Simulation summary

BiTiGeO6 [P-31c] was studied in r²SCAN, where its avg. Bader charge (Bi) equals 2.30 e, its avg. Bader charge (Ti) equals 2.35 e, its avg. Bader charge (Ge) equals 2.56 e and its avg. Bader charge (O) equals -1.20 e.
Within r²SCAN, Li₄BiSc₃S₈ [R3̄m] is found to have an avg. Bader charge (Li) of 0.91 e, an avg. Bader charge (Bi) of 1.41 e, an avg. Bader charge (Sc) of 1.88 e and an avg. Bader charge (S) of -1.34 e.
Within r²SCAN, CaLa2Sn5 [Cmcm] is found to have an avg. Bader charge (Ca) of 1.34 e, an avg. Bader charge (La) of 1.34 e and an avg. Bader charge (Sn) of -0.80 e.
Within r²SCAN, BaAgScSeS2 [Cmcm] is found to have an avg. Bader charge (Ag) of 0.19 e, an avg. Bader charge (Ba) of 1.48 e, an avg. Bader charge (Sc) of 1.87 e, an avg. Bader charge (Se) of -1.09 e and an avg. Bader charge (S) of -1.23 e.
MoPd₂Ag [P4/mmm] was studied in r²SCAN, where its avg. Bader charge (Mo) equals 0.75 e, its avg. Bader charge (Pd) equals -0.40 e and its avg. Bader charge (Ag) equals 0.04 e.
CsBi₂CuS₄ [Cmc2₁] was studied in r²SCAN+rVV10, where its avg. Bader charge (Cs) equals 0.80 e, its avg. Bader charge (Bi) equals 1.35 e, its avg. Bader charge (Cu) equals 0.48 e and its avg. Bader charge (S) equals -1.00 e.
Within r²SCAN+U, Na₃MnF₇ [Cm] is found to have an avg. Bader charge (Na) of 0.91 e, an avg. Bader charge (Mn) of 2.27 e and an avg. Bader charge (F) of -0.72 e.
Within r²SCAN, Mg₅Zn₄Al₄ [I4/m] is found to have an avg. Bader charge (Mg) of 1.48 e, an avg. Bader charge (Zn) of -2.14 e and an avg. Bader charge (Al) of 0.29 e.
LuNiO₃ perovskite [P2₁/c] was studied in r²SCAN+U, where its avg. Bader charge (Lu) equals 2.23 e, its avg. Bader charge (Ni) equals 1.43 e and its avg. Bader charge (O) equals -1.22 e.
Within r²SCAN, Ta₆NbW [Cmmm] is found to have an avg. Bader charge (Ta) of 0.12 e, an avg. Bader charge (Nb) of 0.24 e and an avg. Bader charge (W) of -0.97 e.
Within r²SCAN, TaPt₄Zn₃ [P4/mmm] is found to have an avg. Bader charge (Ta) of 1.30 e, an avg. Bader charge (Pt) of -0.80 e and an avg. Bader charge (Zn) of 0.64 e.
Within r²SCAN, YRhZnSi₂ [I4̄m2] is found to have an avg. Bader charge (Y) of 1.70 e, an avg. Bader charge (Rh) of -1.07 e, an avg. Bader charge (Zn) of 0.18 e and an avg. Bader charge (Si) of -0.40 e.
Within r²SCAN, Ba₃HfTa₄O₁₅ [Pc] is found to have an avg. Bader charge (Ba) of 1.63 e, an avg. Bader charge (Hf) of 2.72 e, an avg. Bader charge (Ta) of 3.04 e and an avg. Bader charge (O) of -1.32 e.
Within r²SCAN, V₆CoGe [Pm3̄] is found to have an avg. Bader charge (V) of 0.48 e, an avg. Bader charge (Co) of -1.46 e and an avg. Bader charge (Ge) of -1.43 e.
Within r²SCAN+rVV10, C₆H₁₇AsN₂O₅ [P1̄] is found to have an avg. Bader charge (C) of 0.29 e, an avg. Bader charge (H) of 0.23 e, an avg. Bader charge (As) of 2.81 e, an avg. Bader charge (O) of -1.25 e and an avg. Bader charge (N) of -1.08 e.
Within r²SCAN, Ti₆Mo₂Zn [C2/m] is found to have an avg. Bader charge (Ti) of 0.74 e, an avg. Bader charge (Mo) of -1.54 e and an avg. Bader charge (Zn) of -1.37 e.